DFT results

wurtzite GaN in P63mc, Be on Ga's site next to P on N's site, charge 0, spin 1/2, about Cs symmetry, nucleus: Ga with 4 N at 1.94 to 1.95 Å, 4.77 Å from the atom with the most spin, mean of 2 alike; DD-PBE0 on HSE06 geometries; e²qQ/h for ⁶⁹Ga 3.19 MHz; spin density integrated over the atom's Voronoi cell 0.008 electrons
β-gallium oxide, point defect Ta_Ga, charge +1, spin 1/2, on the Ga site with 6 O at a mean 2.00 Å, about Cs symmetry, nucleus: Ga with 4 O at 1.82 to 1.90 Å, 3.38 Å from the atom with the most spin; r²SCAN on HSE06 geometries (remark: sensitive to the k-mesh); e²qQ/h for ⁶⁹Ga 21.3 MHz; spin density integrated over the atom's Voronoi cell 0.002 electrons